DFT results

GaSc2N3 in P-3m1 by DFT-HSE06 => calculated smallest direct gap 3.222 eV